compound; symmetry; functional; assured conduction-band density of states effective mass at the HSE06 level [m_e]; min[E_CB2(k) − E_CB1(k)] for k near the CBM (HSE06, up to 5 eV) [eV]
BiGaGe7O18; P-1; HSE06; 0.33; 0.27
Bi2GeO5; Cmc21; HSE06; 0.68; 0.59